DFT results

According to DFT (PBEsol), the neutral point defect V_O (site 2 of 4) in ZnAl4O7 [C2/c] (48-atom simulation cell, with respect to the elemental phases) (remark: doubtful: the cell isn't fully relaxed) has a ΔEf of 5.87 eV.
According to DFT (PBEsol), ordered Cd0.25Hg0.25Zn0.5Te [Cm] (remark: without LO-TO splitting) has a highest-frequency Γ mode without LO–TO splitting of 177 1/cm.
At the HISS level, the (110) surface plane of ordered PdGe0.5Si0.5 [P4mm] (4.8 Å thick) shows a computed bandgap energy of 0.00 eV.
According to DFT (PBEsol), the point defect Ba_Lu (site 2 of 3) in La2YLu3O9 [P3m1] (1 out of 9) has a net magnetic moment of the simulation cell (spin only) of 1 μ_B and a max. atomic spin moment ms of 0.159 μ_B.
According to DFT (PBEsol), the (100) surface of Rh2In2Sn [P4/mbm] (10.6 Å film) has a surface energy σ of 1.38 J/m^2.
According to TM, the point defect Na_Ba in Ba2LaRuO6 [P-1] (1 out of 6) (remark: not the ground state) has a net magnetic moment of the simulation cell (spin only) of 8 μ_B and a max. atomic spin moment ms of 1.867 μ_B.
According to EV93, ordered Ga0.5Al0.5BAs2 [Amm2] has a computed widest gap in the density of states around EF of 0.876 eV and a computed E_gap (HOMO-LUMO) of 0.876 eV.
According to HISS+SOC, the neutral point defect Sb_P in ordered AlP0.2Sb0.8 [Imm2] (70-atom supercell) has a computed widest gap in the density of states around EF of 1.533 eV and a computed E_gap (HOMO-LUMO) of 1.533 eV.